Computed values

- β-BaB4O7: r2SCAN κ-weighted median phonon MFP (r2SCAN, BTE, 600 K) 28.8 nm, average LTC at 600 K excluding isotope scattering, from r2SCAN Boltzmann transport calculations 5.98 W/(m·K), four-phonon scattering fraction for heat-carrying modes at 600 K from the Boltzmann transport equation with r2SCAN 6.7 %